In$_3$GaP$_4$O$_{16}$ (space group C2) by MS2 (remark: doubtful: it includes the strain energy of another functional's geometry) => formation enthalpy -1.89 eV/atom